Computed values

PBEsol predicts that La4PSSe2 (I4/mmm) has a bulk elastic modulus of 81 GPa.